Simulation summary

| formula | symmetry | expt. | theory | polycrystalline longitudinal elastic wave velocity v_l [km/s] | isotropic aggregate V_S [km/s] | elastic-constant Debye temperature T_D [K] |
|---|---|---|---|---|---|---|
| Zn2Cd2SSe2Te | P1 | - | GGA-PBEsol | 3.933 | 1.956 | 221.9 |
| In3Al2GaSb6 | P31m | - | PET-MAD-S 1.6 (machine-learned potential) | 3.856 | 2.122 | 221.5 |
| Ga3AlAsSbP2 | Pmm2 | - | GGA-PBEsol | 5.322 | 3.061 | 357.4 |
| pyrite-type tin dioxide | - | SnO2 (P42/mnm): Debye temperature = 570 K; SnO2 (cassiterite, P42/mnm): transverse speed of sound = 3.4 km/s; SnO2 (rutile, P42/mnm): longitudinal speed of sound = 7.14 km/s (polycrystal) | PET-OMAD-S (machine-learned potential) | 6.710 | 3.673 | 546.3 |
| La2CuNi2 | Immm | - | GGA-PBEsol | 3.707 | 1.557 | 197.0 |
| AlGaS3 | Cc | - | GGA-PBEsol | 4.714 | 2.854 | 338.7 |
| MgIrZn | Amm2 | - | GGA-PBEsol | 4.615 | 2.467 | 336.6 |
| Sr2ZnAl3 | Cm | - | GGA-PBEsol | 4.934 | 2.991 | 341.9 |
| quaternary Heusler TiFeCoAl | - | - | PET-OMAD-S (machine-learned potential) | 7.297 | 4.295 | 622.5 |
| Ca6GeO8 | Fm-3m | - | PET-OMat-S+D3(BJ) (machine-learned potential) | 7.641 | 4.528 | 620.9 |
| HfNb2TiN2 | Pm | - | GGA-PBEsol | 6.551 | 3.641 | 509.6 |
| CdYAuGa | F-43m | - | PET-OMat-S (machine-learned potential) | 3.216 | 1.366 | 166.9 |